Simulation summary

CaFeP2Ru in I-4m2, no. 119 by DFT-r2SCAN → E_f -0.84 eV per atom
GaMgNi in Imma, no. 74 by DFT-r2SCAN → E_f -0.37 eV per atom